First-principles data

rhombohedral CdHgO2 (11-20) (R-3m) (slab thickness = 3.5 Å) was studied in TPSS (remark: doubtful: it includes the strain energy of another functional's geometry), where its surface energy equals 0.29 J/m².

A sheet of monoclinic aluminium thiophosphate (C2/m) (number of layers: 1) was studied in HSE06+D3, where its calculated minimum direct band gap equals 3.492 eV.